First-principles data

Crystal  Space group  Case  Theory  Remark  Result
monoclinic HfO2  P2_1/c  substitutional Cr impurity at the Hf site (Cr_Hf), in its lowest form at each charge  r2SCAN  not checked against measurements  relaxation volume in charge state -2 with the Fermi level at the valence band maximum 4.5 Å³; relaxation volume for q = -2, EF at the CBM 2.7 Å³
AlN  -  pair made of a substitutional Zn impurity at the Al site and a substitutional O impurity at the N site (Zn_Al–O_N), in its lowest form at each charge  r2SCAN  not checked against measurements  relaxation volume ΔV_rel of the 0 charge state 2.6 Å³; slope of the defect formation energy versus biaxial strain in the (001) plane (tensile positive) for charge state 0 -49 meV/%; rate of change of the formation energy with uniaxial-stress tensile strain along [100], q = 0, lowest value over orientations -21 meV/%; strain derivative of the defect formation energy for uniaxial stress along [100] (tensile strain positive), charge state 0, maximum over defect orientations -11 meV/%
4H-SiC  P6_3mc  pair made of a substitutional P impurity at the Si site and a substitutional N impurity at the C site (P_Si–N_C), in its lowest form at each charge  r2SCAN  the pair may not be bound; not checked against measurements  relaxation volume in charge state +2 with the Fermi level at the valence band maximum -4.5 Å³; relaxation volume for q = +2, EF at the CBM -3.8 Å³; gradient of formation energy against tensile biaxial strain, (001) plane, charge +2, p-type limit (EF at VBM) 42 meV/%; strain derivative of the defect formation energy for uniaxial stress along [100] (tensile strain positive), charge state +2, EF at the VBM, minimum over defect orientations 16 meV/%; max. dE_f/dε over orientations (uniaxial stress ∥ [100], tensile ε > 0, q = +2, EF = E_VBM) 17 meV/%
Si  -  pair made of interstitial O and interstitial F (O_i–F_i), in its lowest form at each charge  HSE06  -  relaxation volume in charge state +1 with the Fermi level at the valence band maximum 21.6 Å³; relaxation volume for q = +1, EF at the CBM 18.8 Å³; min. slope of formation energy vs. (001) biaxial tensile strain across orientational variants of the defect, q = +1, EF = VBM -171 meV/%; upper bound over defect orientations of the formation energy change per unit tensile biaxial strain in the (001) plane, charge +1, Fermi level at VBM -158 meV/%; strain derivative of the defect formation energy for uniaxial stress along [110] (tensile strain positive), charge state +1, EF at the VBM, minimum over defect orientations -143 meV/%; max. dE_f/dε over orientations (uniaxial stress ∥ [110], tensile ε > 0, q = +1, EF = E_VBM) -5 meV/%
beta-Ga2O3  C2/m  Si on Ga's site next to a vacancy of Ga, in the lowest form on its migration path  r2SCAN  depends on the cell's size; a rival form or path lies close; not checked against measurements  relaxation volume in charge state -2 with the Fermi level at the valence band maximum -4.5 Å³; relaxation volume for q = -2, EF at the CBM -18.9 Å³
W  Im-3m  interstitial He, in the lowest form on its migration path  RPBE  the same calculation in PBEsol missed its lab check  trace of the relaxation volume tensor 6.0 Å³
θ-Al2O3  C2/m  pair made of an Al monovacancy and a substitutional N impurity at the O site (V_Al–N_O), in its lowest form at each charge  HSE06  not checked against measurements  relaxation volume ΔV_rel of the 0 charge state 2.5 Å³
HfZrO4  Pc  vacancy of O next to interstitial H, an ordered alloy, in its lowest form at each charge  DD-r2SCAN  not checked against measurements  relaxation volume in charge state -1 with the Fermi level at the valence band maximum 0.9 Å³; relaxation volume for q = -1, EF at the CBM -1.3 Å³; gradient of formation energy against tensile biaxial strain, (001) plane, charge -1, p-type limit (EF at VBM) -56 meV/%; strain derivative of the defect formation energy under uniaxial tension along [100], charge state -1, Fermi level at the VBM 7 meV/%
β-Si3N4  P6_3/m  substitutional vanadium impurity at the Si site, in its lowest form at each charge  DD-r2SCAN  not checked against measurements  relaxation volume in charge state -1 with the Fermi level at the valence band maximum 8.6 Å³; relaxation volume for q = -1, EF at the CBM 6.3 Å³
ZnO  -  pair made of a Zn monovacancy and a substitutional Al impurity at the Zn site (V_Zn–Al_Zn), in its lowest form at each charge  r2SCAN  not checked against measurements  relaxation volume in charge state -1 with the Fermi level at the valence band maximum -4.1 Å³; relaxation volume for q = -1, EF at the CBM -5.7 Å³; gradient of formation energy against tensile biaxial strain, (001) plane, charge -1, p-type limit (EF at VBM) 21 meV/%; strain derivative of the defect formation energy for uniaxial stress along [100] (tensile strain positive), charge state -1, EF at the VBM, minimum over defect orientations -3 meV/%; max. dE_f/dε over orientations (uniaxial stress ∥ [100], tensile ε > 0, q = -1, EF = E_VBM) 12 meV/%
Nb  -  interstitial C (C_i), in the lowest form on its migration path  PBEsol  this method missed its lab check  trace of the relaxation volume tensor 9.0 Å³
IrAl  Pm-3m  interstitial O  r2SCAN  -  relaxation volume V_rel calculated with a supercell of 216 lattice sites 12.3 Å³; nearest defect atom–Al distance 1.80 Å; Bader charge of the O defect atom -1.49 e
bixbyite In2O3  -  interstitial Au (Au_i), in the lowest form on its migration path  PBEsol  not checked against measurements  relaxation volume in charge state +3 with the Fermi level at the valence band maximum 21.1 Å³; relaxation volume for q = +3, EF at the CBM 37.0 Å³
diamond (C)  -  C self-interstitial (C_i), in its lowest form at each charge  r2SCAN  -  relaxation volume in charge state -1 with the Fermi level at the valence band maximum 11.1 Å³; relaxation volume for q = -1, EF at the CBM 10.3 Å³; min. slope of formation energy vs. (001) biaxial tensile strain across orientational variants of the defect, q = -1, EF = VBM -768 meV/%; upper bound over defect orientations of the formation energy change per unit tensile biaxial strain in the (001) plane, charge -1, Fermi level at VBM -142 meV/%; strain derivative of the defect formation energy for uniaxial stress along [110] (tensile strain positive), charge state -1, EF at the VBM, minimum over defect orientations -379 meV/%; max. dE_f/dε over orientations (uniaxial stress ∥ [110], tensile ε > 0, q = -1, EF = E_VBM) -70 meV/%
GaN  -  pair made of a N self-interstitial and interstitial H (N_i–H_i), in its lowest form at each charge  HSE06  not checked against measurements  relaxation volume ΔV_rel of the 0 charge state 13.6 Å³; slope of the defect formation energy versus biaxial strain in the (001) plane (tensile positive) for charge state 0 -294 meV/%; rate of change of the formation energy with uniaxial-stress tensile strain along [100], q = 0, lowest value over orientations -141 meV/%; strain derivative of the defect formation energy for uniaxial stress along [100] (tensile strain positive), charge state 0, maximum over defect orientations -29 meV/%
InGaZnO4  P2/m  F on O's site next to Li on Zn's site, with its cations ordered, in its lowest form at each charge  HSEsol  not checked against measurements  relaxation volume ΔV_rel of the 0 charge state -1.6 Å³; slope of the defect formation energy versus biaxial strain in the (001) plane (tensile positive) for charge state 0 -34 meV/%; strain derivative of the defect formation energy under uniaxial tension along [100], charge state 0 -13 meV/%